At the HSE06 hybrid DFT level, an N vacancy with added H near the SiO2/GaN(1-100) interface (0.5 Å from interface 1 on the GaN side) (remark: one site in one model; the passivant doesn't stay bonded at the defect) shows a net spin magnetic moment in charge state -1 of 1 Bohr magnetons, a nearest-neighbor distance of the H atom, to N, charge state -1 of 1.026 Å, an IAO-based partial atomic charge on H at total charge -1 of 0.30 e and a maximum Hirshfeld spin moment on a single atom (Ga), charge state -1 of 0.35 Bohr magnetons.